Simulation summary

Compound, Functional, Remark, Formation energy [eV/atom]
amorphous GeAsSbTeSe (atomic ratio Ge:As:Sb:Te:Se = 11.5:24:23:11.2:30.3), r2SCAN+D3, a learned potential made the glass, -0.0362
"amorphous Si–Sc–Al–Ti–O (13.2 at.% Si, 10.3 at.% Sc, 9.5 at.% Al, 3.7 at.% Ti and 63.4 at.% O)", r²SCAN, a learned potential made the glass, -3.192
amorphous GeSiSbSeS (atomic ratio Ge:Si:Sb:Se:S = 26:7:5:12.4:49.6), r2SCAN+D3, a learned potential made the glass, -0.328
amorphous Ge23S49.3Se27.7, r2SCAN+D3, a learned potential made the glass, -0.150
amorphous GeSbTeSe (atomic ratio Ge:Sb:Te:Se = 25:24:13.3:37.7), r2SCAN+D3, a learned potential made the glass, -0.0871
"amorphous Si–Sc–O–N (33.1 at.% Si, 4.1 at.% Sc, 44 at.% O and 18.9 at.% N)", r²SCAN, a learned potential made the glass, -2.329
amorphous Si75La25 oxide, r²SCAN, a learned potential made the glass, -3.108
amorphous GeAsSe (atomic ratio Ge:As:Se = 26:24:50), r2SCAN+D3, a learned potential made the glass, -0.0906
amorphous GeAsS (atomic ratio Ge:As:S = 7:21:72), r2SCAN+D3, a learned potential made the glass, -0.0828
"amorphous Al–La–Si–O (19.6 at.% Al, 16.1 at.% La, 3.5 at.% Si and 60.7 at.% O)", r²SCAN, a learned potential made the glass, -3.373
"amorphous Si–Ta–O–N (18.4 at.% Si, 13.9 at.% Ta, 59.5 at.% O and 8.1 at.% N)", r²SCAN, a learned potential made the glass, -2.642
"amorphous Si–O–N (36.3 at.% Si, 45.9 at.% O and 17.8 at.% N)", r²SCAN, a learned potential made the glass, -2.282
amorphous Ge40S37.2Se22.8, r2SCAN+D3, a learned potential made the glass, -0.225
amorphous GeSe (atomic ratio Ge:Se = 18:82), r2SCAN+D3, a learned potential made the glass, -0.0718
amorphous Al50La36Si14 oxide, r²SCAN, a learned potential made the glass, -3.346
"amorphous Mg–Si–O–N (22 at.% Mg, 22 at.% Si, 35.8 at.% O and 20.1 at.% N)", r²SCAN, a learned potential made the glass, -2.225